{"formula": "ZrO₂ (polar orthorhombic, No. 29) doped with Ta on 6.25% of cation sites and N on 3.12% of anion sites", "case": "zero stress, single Zr₃₀Ta₂O₆₂N₂ SQS cell, homogeneous polarization switching with polar and spacer layers interchanged", "xc": "r2SCAN", "remark": "not checked against measurements; another path to the same state is lower", "energy barrier to polarisation reversal, ΔE_b [meV per formula unit]": 67.7}
{"formula": "one gold atom adsorbed on a 1T-phase SnS₂ monolayer", "xc": "r²SCAN+rVV10", "remark": "may depend on the cell and k-mesh", "nearest-neighbour distance to S at the preferred adsorption site [angstrom]": 2.28, "vertical adatom height in the most favourable adsorption site, referenced to the clean surface's outermost atom [angstrom]": 0.52, "Bader charge at the most stable site [e]": 0.08, "abs(m_s) of the adatom from Hirshfeld partitioning, lowest-energy adsorption site [μB]": 0.00}
{"formula": "GaInO₄Zn", "case": "oxygen recoil atom, layered Ga/Zn-ordered structure (b < a < c), PKA bonded to 3 In and 1 Zn, 182-atom supercell at 0 K, recoil about 3° off [100], 60° from aiming at a bonded neighbour, passing 0.9 Å from the In atom 3.9 Å ahead, one trajectory after a 14.3 eV recoil", "xc": "r²SCAN molecular dynamics", "distance between the recoiling atom and its original site 2.57 fs into the recoil [angstrom]": 0.34, "distance between the recoiling atom and its original site 4.29 fs into the recoil [angstrom]": 0.55, "distance between the recoiling atom and its original site 6.02 fs into the recoil [angstrom]": 0.77, "distance between the recoiling atom and its original site 8.72 fs into the recoil [angstrom]": 1.08, "distance between the recoiling atom and its original site 12.56 fs into the recoil [angstrom]": 1.50, "distance between the recoiling atom and its original site 19.03 fs into the recoil [angstrom]": 2.08}
{"formula": "amorphous indium-gallium oxide (2:1 In:Ga)", "case": "O atom (bonded to 1 In and 2 Ga; 2.57 Å from the defect) at an O vacancy holding one H (charge -1; as H on metal; the missing O was bonded to 2 In and 2 Ga; nearest metals In at 1.6 Å, In at 2.0 Å, Ga at 2.2 Å, Ga at 3.0 Å and Ga at 3.3 Å)", "xc": "LAK on r²SCAN geometries", "remark": "such values missed their lab check; a learned potential made the glass; it may ionize in a larger cell; metals trap two of the electrons, and in HSE06 such forms are almost never as stable as charge +1; includes a lasting rearrangement of the glass", "¹⁷O C_Q [MHz]": -4.63}
{"formula": "Rh atom inserted into amorphous ZrSiO₄", "case": "for q = -1, averaged over cells with only the lowest-energy site of each counted", "xc": "r2SCAN", "remark": "a learned potential made the glass", "q_Bader(Rh) [e]": -0.12, "net magnetic moment (spin) [μB]": 0.0}
{"formula": "diamond cubic Si", "case": "lithium–platinum complex (Liᵢ–Pt_Si), charge -1, spin 1, about Cs symmetry, nucleus: Si with 1 Pt at 2.35 Å, 3 Si at 2.35 to 2.40 Å and 1 Li at 2.69 Å, 2.35 Å from the atom with the most spin, mean of 2 alike", "xc": "HSE06", "remark": "the ground state is unsure; sensitive to the k-mesh; rough, as it's sensitive to the k-mesh; the isotropic part lacks core polarization", "²⁹Si principal hyperfine coupling constant (smallest in magnitude) [MHz]": -71.3, "intermediate-magnitude principal value of the ²⁹Si hyperfine tensor [MHz]": -71.5, "²⁹Si principal hyperfine coupling constant of largest magnitude [MHz]": -101}
{"formula": "amorphous indium-zinc oxide (1:5 In:Zn)", "case": "O atom (bonded to 2 In and 3 Zn; 3.89 Å from the defect) at interstitial H (charge +1; as a hydroxyl; nearest metals Zn at 2.3 Å, Zn at 2.4 Å, Zn at 2.5 Å, Zn at 2.6 Å and Zn at 3.1 Å)", "xc": "HSE06 on r²SCAN geometries", "remark": "such values missed their lab check; a learned potential made the glass", "¹⁷O C_Q [MHz]": -1.06}
{"formula": "monoclinic HfO₂", "case": "niobium–lutetium complex (Nb_Hf–Lu_Hf), charge -1, spin 1/2, about C1 symmetry, nucleus: O with 1 Hf at 2.01 Å, 1 Nb at 2.02 Å and 1 Lu at 2.25 Å, 2.02 Å from the atom with the most spin", "xc": "HSE06", "¹⁷O A-tensor eigenvalue of smallest magnitude [MHz]": -6.57, "principal component of A(¹⁷O) with the second-largest magnitude [MHz]": 7.61, "¹⁷O A-tensor eigenvalue of largest magnitude [MHz]": 8.68, "A_iso^core(¹⁷O) [MHz]": 2.05}
{"formula": "NbI₅ on NbSi₂(10-12) with Si termination and an H precoverage of 9.8 per nm²", "case": "supercell area of 1.53 nm²", "xc": "rev-vdW-DF2", "remark": "this method missed its lab check on clean surfaces; the surface itself rearranges; the layer rearranges into a higher form than its reference, and a lower one may exist", "chemisorption or physisorption energy (negative if bound) [eV]": -2.38}
{"formula": "bare Ru(0001)", "case": "band of the umbrella of CH3 bonded to Pt (the higher in wavenumber of 2 such; one mode per cell) at the reacting site after the step Pt(MeCp)Me3 → C9H15Pt* + H* (Pt(MeCp)Me3 dissociates at a C-H bond of the ring's methyl), 1.0 nm² cell", "xc": "rev-vdW-DF2", "remark": "such values missed their lab check in r2SCAN+rVV10; the product may have lower forms", "harmonic vibrational frequency [cm^-1]": 1245}
{"formula": "Co (100)", "sg": "Fm-3m", "case": "reconstruction not included", "xc": "LDA on rescaled PBEsol geometries", "remark": "not checked against measurements", "vacuum work function [eV]": 5.10, "expt.": "Co (fcc, Fm-3m): work function 5 eV"}
{"formula": "amorphous In-Ga-Zn oxide (In:Ga:Zn = 2:1:3)", "case": "Zn atom (bonded to 4 O and 1 H; to 4 O without the defect; 1.96 Å from the defect) at an O vacancy holding one H (charge -1; as H on metal; the missing O was bonded to 2 In, 1 Ga and 1 Zn; nearest metals In at 1.8 Å, In at 2.2 Å, Ga at 2.4 Å, Zn at 2.8 Å and Zn at 3.4 Å)", "xc": "LAK on r²SCAN geometries", "remark": "such values missed their lab check; a learned potential made the glass; it may ionize in a larger cell; metals trap two of the electrons, and in HSE06 such forms are almost never as stable as charge +1; includes a lasting rearrangement of the glass", "⁶⁷Zn quadrupolar coupling constant C_Q [MHz]": -30.2}
{"formula": "stepwise complex formation reaction [Pd(H₂O)₄]²⁺ + Br⁻ ⇌ [PdBr(H₂O)₃]⁺ + H₂O in aqueous medium", "xc": "r²SCAN-D4/SMD//B3LYP-D4 with 12 explicit outer waters", "remark": "the same calculation in ωB97M-V/SMD missed its lab check; the method's mean absolute error on like measurements is 2.9 log units; a structure keeps a stray imaginary mode", "log stability constant (log₁₀ K) at 25 °C": 6.0}
{"formula": "gaseous La(vinyl)Cl2", "case": "name: dichloro(vinyl)lanthanum", "xc": "G0W0@ωB97X-D3(BJ)//ωB97X-D3(BJ)", "remark": "not checked against measurements", "negative of the energy of occupied level 1 relative to vacuum, counted from the highest, degenerate levels grouped [eV]": 9.7, "negative of the energy of occupied level 2 relative to vacuum, counted from the highest, degenerate levels grouped [eV]": 10.9, "negative of the energy of occupied level 3 relative to vacuum, counted from the highest, degenerate levels grouped [eV]": 11.2, "negative of the energy of occupied level 4 relative to vacuum, counted from the highest, degenerate levels grouped [eV]": 11.7, "negative of the energy of occupied level 5 relative to vacuum, counted from the highest, degenerate levels grouped [eV]": 14.4, "negative of the energy of occupied level 6 relative to vacuum, counted from the highest, degenerate levels grouped [eV]": 16.1}
{"formula": "monoclinic ZrO2", "sg": "P21/c", "case": "N on O's site next to Ti on Zr's site, charge -1, on the O site with 4 Zr at 2.15 to 2.27 Å", "xc": "r2SCAN", "atoms-in-molecules (AIM) charge of one oxygen atom 2.2 Å from the defect's center [e]": -1.25, "O Bader charge (mean of 2 atoms, 2.3 Å from defect centre) [e]": -1.33, "atoms-in-molecules (AIM) charge of one oxygen atom 2.6 Å from the defect's center [e]": -1.26, "atoms-in-molecules (AIM) charge of one zirconium atom 2.6 Å from the defect's center [e]": 2.60, "atoms-in-molecules (AIM) charge of one oxygen atom 2.7 Å from the defect's center [e]": -1.34, "atoms-in-molecules (AIM) charge of one zirconium atom 2.8 Å from the defect's center [e]": 2.61}
{"formula": "β-Ga2O3", "sg": "C2/m", "case": "Cd on Ga's site, charge 0, spin 1/2, on the Ga site with 6 O at a mean 2.00 Å, about C1 symmetry, nucleus: Cd with 6 O at 2.11 to 2.26 Å, part of the defect, 2.17 Å from the atom with the most spin", "xc": "HSE06", "remark": "the isotropic part lacks core polarization", "smallest-magnitude principal value of the ¹¹¹Cd hyperfine tensor [MHz]": 323, "second-largest-magnitude principal value of the ¹¹¹Cd hyperfine tensor [MHz]": 481, "largest-magnitude eigenvalue of the ¹¹¹Cd hyperfine tensor A [MHz]": 500}
{"formula": "gaseous W(CO)3", "case": "name: tricarbonyltungsten", "xc": "CCSD(T)//ωB97X-D3(BJ)", "adiabatic electron affinity (EA_a) [eV]": 1.88}
{"formula": "O₄SiZr", "sg": "I4₁/amd", "case": "vacancy–phosphorus complex (V_O–P_Si), lowest formation energy configuration for each q", "xc": "HSE06", "remark": "not checked against measurements", "relaxation volume of the defect with charge 0 [Å^3]": -0.7}
{"formula": "4H-CSi", "case": "scandium–magnesium complex (Sc_Si–Mg_Si), 4H polytype, charge -1, Cs symmetry, local vibrational mode: the 3rd highest of 3, mostly of atoms other than the defect's Mg, in a phonon gap", "xc": "r2SCAN", "remark": "its lab check passed, but had no case like this; the ground state's spin is unsure", "harmonic frequency [cm^-1]": 664, "harmonic frequency with ²⁶Mg replacing ²⁴Mg at the defect's Mg site [cm^-1]": 663, "harmonic wavenumber for ¹²C → ¹³C isotopic substitution at a site 2.10 Å from the Mg atom of the defect [cm^-1]": 649}
{"formula": "AlMo₃", "sg": "Pm-3n", "case": "copper at the aluminum position, chemical potentials bounded by the elemental phases or spontaneous vacancy formation, competing compounds not considered", "xc": "optB86b-vdW on r²SCAN geometries", "remark": "not checked against measurements", "heat of solution of bulk copper at the Mo-rich limit [eV]": 0.42, "heat of solution of bulk copper at the Al-rich limit [eV]": 1.33}
{"formula": "dimerized Ge(100)-(2×1), θ(H) = 1 ML, one H on every dimer atom", "case": "reaction Ge-H* + ZrCp(NMe2)3 → Ge-Zr(C5H5)(NMe2)2* + HNMe2 (ligand exchange on a hydrogen-ended surface), 1.28 nm² supercell", "xc": "r²SCAN+rVV10", "remark": "not checked against measurements; a lower path may exist", "E_a (relative to the adsorbed state) [eV]": 0.21, "transition-state energy relative to the separated reactants [eV]": -0.45, "reverse activation barrier measured from the adsorbed final state [eV]": 0.72, "overall kinetic barrier for reaction and desorption (largest cumulative climb between any state and a later one) [eV]": 0.53}
{"formula": "gas-phase ion-pair formation e⁻ + Hf(OMe)4(thf) → Hf(OMe)4⁻ + THF⁺ + e⁻", "case": "thf: tetrahydrofuran", "xc": "PBE0-D3(BJ)//ωB97X-D3(BJ)", "remark": "not checked against measurements", "thermodynamic energy threshold E_thr at 0 K [eV]": 10.23}
{"formula": "zinc-blende GeSi", "case": "gold at the silicon position, an ordered alloy, charge +1, spin 1, about C1 symmetry, nucleus: Si with 4 Ge at 2.38 to 2.40 Å, 3.99 Å from the atom with the most spin", "xc": "PBEsol on HSE06 geometries", "remark": "the ground state is unsure", "N↑ − N↓ in the atom's Voronoi cell [electrons]": 0.037}
{"formula": "metathesis reaction MoOF₄ + SiCl₄ → MoOClF₃ + SiCl₃F in the gas phase", "xc": "ωB97X-D3(BJ)", "Mo–F bond distance (reacting bond, first reactant) [angstrom]": 1.84, "Mayer bond order in reactant 1 of the Mo–F bond involved in the reaction": 0.90, "Hirshfeld stockholder charge of the first reactant's molybdenum atom [e]": 1.13, "second reactant's reacting Si–Cl bond length [angstrom]": 2.02, "Mayer bond order (MBO) of the reactive Si–Cl bond in the second reactant": 1.25, "Hirshfeld charge on Si in the second reactant [e]": 0.34}